optB88-vdW predicts that ScNiRh2B2 in Cccm has an electronic density of states near the Fermi level (within about 0.4 eV) of 0.444 states/eV per atom.
PBEsol gives Al4PtNi in Cmmm a formation energy per atom of -0.50 eV per atom.